compound; space group; method; remark; heat of formation [eV atom⁻¹]
HfTi2Cu; P4/mmm, tetragonal; MS-PBEl; -; -0.1
IrNi3Ge2; P3m1, trigonal; optPBE-vdW; doubtful: it includes the strain energy of another functional's geometry; -0.1
Y2Pt2O5; P42/m, tetragonal; optB88-vdW; doubtful: it includes the strain energy of another functional's geometry; -2.5
Ta8Ni3Pt; Ibam, orthorhombic; HSE06; doubtful: it includes the strain energy of another functional's geometry; -0.3
Ti4N2O5; I4cm, tetragonal; PBEsol; -; -2.6
Al6NAs5; R3, rhombohedral; MACE-MPA-0 (machine-learned potential); -; -0.5
Na6Fe2O5; Cm, monoclinic; PBEsol; -; -1.3
Mn4Ni5; I4/mmm; PET-OMat-S (machine-learned potential); not the ground state; 0.0
FeSeO4; Cmcm, orthorhombic; HSE06; "not the ground state; doubtful: it relaxed to a cell whose proportions differ from the given one's by over 8%"; -0.9
Au2CdTe2; P21/m, monoclinic; PET-OMat-S (machine-learned potential); -; -0.1
MgBe3S3Se; Pmm2, orthorhombic; LDA; -; -1.1
MgLa2SiO6; R-3; MACE-MPA-0 (machine-learned potential); -; -3.3